crystal & symmetry & functional & result \\
\hline
Ba3Zn2Sn3 & Cmcm & r2SCAN meta-GGA & Zn–Sn nearest-neighbor distance 2.73 Å; Ba–Sn nearest-neighbor distance 3.47 Å \\
Rh$_4$Ga$_{21}$ & Cmce & r2SCAN meta-GGA & Rh–Ga nearest-neighbor distance 2.40 Å; shortest Ga–Ga bond length 2.58 Å \\
Mg$_3$MnS$_4$ & P2/c & r2SCAN meta-GGA & Mg–S nearest-neighbor distance 2.60 Å; Mn–S nearest-neighbor distance 2.60 Å \\
Ba$_2$Ti$_4$O$_9$F$_2$ & C2/m & r2SCAN meta-GGA & Ti–O nearest-neighbor distance 1.76 Å; Ti–F nearest-neighbor distance 2.19 Å; Ba–F nearest-neighbor distance 2.62 Å \\
La2CuSbS5 & Cmc21 & r2SCAN meta-GGA & Cu–S nearest-neighbor distance 2.28 Å; Sb–S nearest-neighbor distance 2.58 Å; La–S nearest-neighbor distance 2.92 Å \\
Y$_3$Pd$_4$In$_7$ & C2/m & r2SCAN meta-GGA & Pd–In nearest-neighbor distance 2.66 Å; Y–Pd nearest-neighbor distance 3.16 Å \\
BiCrF$_5$ & C2/c & r²SCAN+U & Cr–F nearest-neighbor distance 1.96 Å; Bi–F nearest-neighbor distance 2.21 Å \\
Rb$_2$K$_2$O(NO$_2$)$_2$ & Immm & r2SCAN meta-GGA & N–O nearest-neighbor distance 1.26 Å; K–O nearest-neighbor distance 2.57 Å; Rb–O nearest-neighbor distance 2.71 Å \\
Rb2Mo9S11 & R-3c & r2SCAN meta-GGA & Mo–S nearest-neighbor distance 2.39 Å; Rb–S nearest-neighbor distance 3.08 Å \\
Ni5(Se2O5)2(HSeO3)2Cl4 & C2/c & r²SCAN+U & H–O nearest-neighbor distance 0.99 Å; Se–O nearest-neighbor distance 1.66 Å; Ni–O nearest-neighbor distance 2.03 Å; Ni–Cl nearest-neighbor distance 2.34 Å \\
HfCoB$_3$ & Cmcm & r2SCAN meta-GGA & shortest B–B bond length 1.79 Å; Co–B nearest-neighbor distance 1.98 Å; Hf–B nearest-neighbor distance 2.45 Å \\
CsMnThS$_3$ & Cmcm & r²SCAN+rVV10 & Mn–S nearest-neighbor distance 2.38 Å; Th–S nearest-neighbor distance 2.79 Å; Cs–S nearest-neighbor distance 3.50 Å \\
Hf$_2$Co$_3$Zn$_2$ & C2/m & r2SCAN meta-GGA & shortest Co–Co bond length 2.47 Å; Co–Zn nearest-neighbor distance 2.48 Å; Hf–Co nearest-neighbor distance 2.67 Å \\
Tl$_2$PbV$_3$F$_{12}$ & C2/m & r²SCAN+U & V–F nearest-neighbor distance 1.88 Å; Tl–F nearest-neighbor distance 2.52 Å; Pb–F nearest-neighbor distance 2.54 Å \\
YMgRh$_4$Sb$_2$ & R-3m & r2SCAN meta-GGA & Mg–Rh nearest-neighbor distance 2.49 Å; Rh–Sb nearest-neighbor distance 2.63 Å; Y–Rh nearest-neighbor distance 3.02 Å \\
1T-Sc$_2$CCl$_2$ & - & r²SCAN+rVV10 & Sc–C nearest-neighbor distance 2.33 Å; Sc–Cl nearest-neighbor distance 2.58 Å \\
RbCoAlCl$_6$ & C2 & r²SCAN+U+rVV10 & Al–Cl nearest-neighbor distance 2.33 Å; Co–Cl nearest-neighbor distance 2.43 Å; Rb–Cl nearest-neighbor distance 3.23 Å \\
Sc$_2$Os$_5$B$_4$ & Pbam & r2SCAN meta-GGA & shortest B–B bond length 1.93 Å; Os–B nearest-neighbor distance 2.18 Å; Sc–Os nearest-neighbor distance 2.66 Å \\
Sr5Au4Ge & P4/mmm & r2SCAN meta-GGA & Sr–Au nearest-neighbor distance 3.28 Å; Sr–Ge nearest-neighbor distance 3.31 Å \\
Ba$_3$Zn$_5$Sc$_2$O$_{11}$ & F-43m & r2SCAN meta-GGA & Zn–O nearest-neighbor distance 1.92 Å; Sc–O nearest-neighbor distance 2.13 Å; Ba–O nearest-neighbor distance 2.74 Å \\
CrNpF6 & R-3 & r²SCAN+U & Cr–F nearest-neighbor distance 1.92 Å; Np–F nearest-neighbor distance 2.32 Å \\
CaRh$_4$Sb$_2$ & P4$_2$/mnm & r2SCAN meta-GGA & Rh–Sb nearest-neighbor distance 2.61 Å; Ca–Sb nearest-neighbor distance 3.08 Å \\
MnFe$_2$ & Cmcm & r2SCAN meta-GGA & shortest Fe–Fe bond length 2.53 Å; shortest Mn–Mn bond length 2.60 Å \\
Mg$_2$Ni$_3$Ga & R-3m & r2SCAN meta-GGA & Ni–Ga nearest-neighbor distance 2.38 Å; Mg–Ni nearest-neighbor distance 2.79 Å \\